First-principles data

| Formula | System | Theory | Remark | Continuum solvation part of the Gibbs energy barrier at 25 °C [kJ/mol] | Zero-point part of the Gibbs energy barrier at 25 °C [kJ/mol] | Thermal enthalpy part of the Gibbs energy barrier at 25 °C [kJ/mol] | Entropic (-TΔS) part of the Gibbs energy barrier at 25 °C [kJ/mol] |
|---|---|---|---|---|---|---|---|
| Ga–As bond cleavage in Ga(OH)₂(H₂O)-AsH₂ (a cluster model of GaAs) by OH⁻ in aqueous solution | no further explicit solvent waters, etchant at 1 M, hydrolysis pathway | ωB97M-V/SMD//B3LYP-D4 | this method missed its lab check; the metal has fewer neighbors than in many solids, so may react far more easily than its film; the metal may hold too few waters; with so few waters the barrier may be far off; ωB97M-V's barriers on metals are below measured ones | -1.4 | 0.2 | -3.2 | 7.9 |